Simulation summary

tetragonal Ca2 Cu1 Ga3 Pd4 (P-4m2, #115) was studied in r²SCAN, where its shortest Pd–Ga bond length equals 2.47 Å, its shortest Pd–Cu bond length equals 2.55 Å and its shortest Ca–Pd bond length equals 3.09 Å.